First-principles data

[DFT-r2SCAN] intermetallic NbRhPtCu (100) surface (I-4m2), 5.9 Å thick film: surface energy σ = 2.68 J/m2
[PET-MAD-S 1.6 (machine-learned potential)] Zn2WO4 (zinc tungsten oxide) (C2/c), (001) surface plane, 6.5 Å thick film (remark: doubtful: the cells may differ in a second way, such as a distortion that only some of them made, so their differences needn't come from the stated change): surface energy σ = 0.75 J/m2